Computed values

| Formula | Space group | Method | Remark | ΔE vs. the cubic diamond phase [meV per atom] |
|---|---|---|---|---|
| tetragonal Sn | P43212, No. 96 | DFT-PBE | doubtful: it includes the strain energy of another functional's geometry | 88.66 |